r2SCAN gives MgGeB2O6 (space group C2/c) an average Bader volume of Mg of 4.4 Å^3, an average Bader volume of Ge of 6.4 Å^3, an average Bader volume of B of 1.2 Å^3 and an average Bader volume of O of 12.3 Å^3.
r²SCAN+U predicts that SrFeIrO6 (space group P312) has an average Bader volume of Sr of 17.6 Å^3, an average Bader volume of Fe of 7.0 Å^3, an average Bader volume of Ir of 10.6 Å^3 and an average Bader volume of O of 14.5 Å^3.
r2SCAN gives tungstia (WO3) (space group P-42_1m) an average Bader volume of W of 9.0 Å^3 and an average Bader volume of O of 14.9 Å^3.
r2SCAN gives La6Cu8P8O3 (space group C222) an average Bader volume of La of 20.5 Å^3, an average Bader volume of Cu of 12.5 Å^3, an average Bader volume of P of 20.6 Å^3 and an average Bader volume of O of 13.6 Å^3.
r²SCAN+rVV10 predicts that KAgZnCl4 (space group P2_1/m) has an average Bader volume of K of 21.2 Å^3, an average Bader volume of Ag of 20.1 Å^3, an average Bader volume of Zn of 11.6 Å^3 and an average Bader volume of Cl of 30.1 Å^3.
r2SCAN gives Sr2LaZn9 (space group R-3m) an average Bader volume of Sr of 19.0 Å^3, an average Bader volume of La of 24.0 Å^3 and an average Bader volume of Zn of 19.7 Å^3.
r2SCAN gives caesium magnesium phosphate (CsMgPO4) (space group P2_1/c) an average Bader volume of Cs of 36.6 Å^3, an average Bader volume of Mg of 5.1 Å^3, an average Bader volume of P of 2.7 Å^3 and an average Bader volume of O of 18.3 Å^3.
r2SCAN predicts that Sr2NbWN5 (space group Cmc2_1) has an average Bader volume of Sr of 16.6 Å^3, an average Bader volume of Nb of 11.2 Å^3, an average Bader volume of W of 11.6 Å^3 and an average Bader volume of N of 15.9 Å^3.
r2SCAN gives AmHf(BO3)2 (space group R-3c) an average Bader volume of Am of 21.5 Å^3, an average Bader volume of Hf of 9.9 Å^3, an average Bader volume of B of 1.6 Å^3 and an average Bader volume of O of 14.5 Å^3.
r²SCAN+rVV10 predicts that YSn2Se4 (space group Cmcm) has an average Bader volume of Y of 16.2 Å^3, an average Bader volume of Sn of 20.9 Å^3 and an average Bader volume of Se of 31.4 Å^3.
r²SCAN+U+rVV10 predicts that TiNbI6 (space group C2/m) has an average Bader volume of Ti of 11.4 Å^3, an average Bader volume of Nb of 15.9 Å^3 and an average Bader volume of I of 44.6 Å^3.
r2SCAN gives La11Ag4Al9 (space group Cmmm) an average Bader volume of La of 24.9 Å^3, an average Bader volume of Ag of 26.2 Å^3 and an average Bader volume of Al of 29.1 Å^3.
r²SCAN+rVV10 predicts that CrMo2Se2S4 (space group R3m) has an average Bader volume of Cr of 9.8 Å^3, an average Bader volume of Mo of 12.5 Å^3, an average Bader volume of Se of 24.0 Å^3 and an average Bader volume of S of 21.3 Å^3.
r²SCAN+rVV10 gives Ag2In2Te3S (space group C2) an average Bader volume of Ag of 24.6 Å^3, an average Bader volume of In of 23.2 Å^3, an average Bader volume of Te of 40.8 Å^3 and an average Bader volume of S of 28.6 Å^3.
r²SCAN+rVV10 predicts that Cs2Cu2PaSe4 (space group C2/m) has an average Bader volume of Cs of 35.9 Å^3, an average Bader volume of Cu of 14.6 Å^3, an average Bader volume of Pa of 21.1 Å^3 and an average Bader volume of Se of 32.0 Å^3.
r²SCAN+rVV10 predicts that Sr5Au2Bi5 (space group C2/m) has an average Bader volume of Sr of 21.2 Å^3, an average Bader volume of Au of 30.8 Å^3 and an average Bader volume of Bi of 44.8 Å^3.
r²SCAN+U+rVV10 predicts that cupric sulfate (CuSO4) (space group P2_1/m) has an average Bader volume of Cu of 9.9 Å^3, an average Bader volume of S of 3.6 Å^3 and an average Bader volume of O of 14.7 Å^3.
r2SCAN gives MgCu8In3 (space group P3m1) an average Bader volume of Mg of 5.8 Å^3, an average Bader volume of Cu of 13.9 Å^3 and an average Bader volume of In of 18.6 Å^3.
r2SCAN gives Sr3Mg2Zn4 (space group C2/m) an average Bader volume of Sr of 22.3 Å^3, an average Bader volume of Mg of 14.8 Å^3 and an average Bader volume of Zn of 37.2 Å^3.
r2SCAN predicts that PdSn4 (space group Ccce) has an average Bader volume of Pd of 20.5 Å^3 and an average Bader volume of Sn of 25.1 Å^3.
r2SCAN gives CsLiGa2H8 (space group R-3) an average Bader volume of Cs of 39.0 Å^3, an average Bader volume of Li of 4.0 Å^3, an average Bader volume of Ga of 16.7 Å^3 and an average Bader volume of H of 13.2 Å^3.
r2SCAN predicts that Y2Pd6As3 (space group P-62m) has an average Bader volume of Y of 15.6 Å^3, an average Bader volume of Pd of 18.9 Å^3 and an average Bader volume of As of 18.8 Å^3.
r²SCAN+rVV10 predicts that C18H32CuN2O16 (space group P-1) has an average Bader volume of N of 14.2 Å^3, an average Bader volume of H of 3.6 Å^3, an average Bader volume of Cu of 9.6 Å^3, an average Bader volume of C of 8.2 Å^3 and an average Bader volume of O of 17.0 Å^3.
r²SCAN+rVV10 gives C10H14LiN5O3 (space group P-1) an average Bader volume of Li of 3.2 Å^3, an average Bader volume of C of 8.8 Å^3, an average Bader volume of O of 13.0 Å^3, an average Bader volume of N of 17.4 Å^3 and an average Bader volume of H of 6.9 Å^3.
r2SCAN predicts that PbLuCuS3 (space group Cmcm) has an average Bader volume of Pb of 23.3 Å^3, an average Bader volume of Lu of 13.4 Å^3, an average Bader volume of Cu of 12.6 Å^3 and an average Bader volume of S of 25.5 Å^3.
r2SCAN gives Hf4CN2 (space group C2/m) an average Bader volume of Hf of 14.3 Å^3, an average Bader volume of C of 13.9 Å^3 and an average Bader volume of N of 12.0 Å^3.
r2SCAN predicts that Sr2Pd3Sn4Ge (space group P-4m2) has an average Bader volume of Sr of 19.9 Å^3, an average Bader volume of Pd of 24.7 Å^3, an average Bader volume of Sn of 24.9 Å^3 and an average Bader volume of Ge of 23.8 Å^3.
r2SCAN predicts that Sr4Au2N (space group I4/mmm) has an average Bader volume of Sr of 21.4 Å^3, an average Bader volume of Au of 50.2 Å^3 and an average Bader volume of N of 20.0 Å^3.
r²SCAN+rVV10 gives Y4BiTe3 (space group Cmmm) an average Bader volume of Y of 17.3 Å^3, an average Bader volume of Bi of 43.2 Å^3 and an average Bader volume of Te of 41.1 Å^3.
r²SCAN+rVV10 gives Li4Sr3Sb4 (space group Immm) an average Bader volume of Li of 4.0 Å^3, an average Bader volume of Sr of 20.8 Å^3 and an average Bader volume of Sb of 51.4 Å^3.
r²SCAN+U predicts that Ba2YMoO6 (space group C2/m) has an average Bader volume of Ba of 22.7 Å^3, an average Bader volume of Y of 11.8 Å^3, an average Bader volume of Mo of 9.2 Å^3 and an average Bader volume of O of 13.7 Å^3.
r2SCAN gives Ta3Nb8 (space group C2/m) an average Bader volume of Ta of 19.1 Å^3 and an average Bader volume of Nb of 17.6 Å^3.